Simulation summary

Calculations on a single Co adatom on two layers of pseudomorphic Co on Cu(111) with PBEsol (remark: not checked against measurements; the added element's arrangement is assumed) yield an adatom migration barrier for hopping in the most favorable direction of 0.163 eV. With RPBE, we obtain for a single Ge adatom on Ru(0001) (remark: the same calculation in r2SCAN+rVV10 missed its lab check on barriers) an adatom migration barrier for hopping in the most favorable direction of 0.201 eV. Calculations on a single Ru adatom on Mo(110) with In in a quarter of its top layer with r2SCAN+rVV10 (remark: not checked against measurements; the added element's arrangement is assumed) yield an adatom migration barrier for hopping in the most favorable direction of 1.556 eV and a surface exchange barrier of 1.909 eV. Calculations on a single Mo adatom on W(110) covered by one pseudomorphic Pt layer with RPBE (remark: not checked against measurements; functionals disagree on its spin; the added element's arrangement is assumed) yield an adatom migration barrier for hopping in the most favorable direction of 0.621 eV and a surface exchange barrier of 0.788 eV. Calculations on an isolated ruthenium adatom on the (111) surface of iridium subjected to 1.5% tensile biaxial strain with RPBE (remark: not checked against measurements; functionals disagree on its spin) yield an adatom migration barrier for hopping in the most favorable direction of 0.372 eV.